DFT results

r2SCAN gives CsRbMoO4 (P21/m) a Bader partial charge averaged over Cs sites of 0.90 e, a Bader partial charge averaged over Rb sites of 0.87 e, a Bader partial charge averaged over Mo sites of 2.63 e and a Bader partial charge averaged over O sites of -1.10 e. r2SCAN+U+rVV10 gives CoU2F10·8H2O (P21/c, no. 14) a Bader partial charge averaged over Co sites of 1.49 e, a Bader partial charge averaged over U sites of 2.91 e, a Bader partial charge averaged over O sites of -1.25 e, a Bader partial charge averaged over H sites of 0.64 e and a Bader partial charge averaged over F sites of -0.76 e.